[HISS] MgLuCu₂ [Fm3̄m, #225]: calculated band gap = 0.0 eV